Calculated properties

- GeO6Si2 in No. 5: GGA-PBE average volume per atom 14 Å3/atom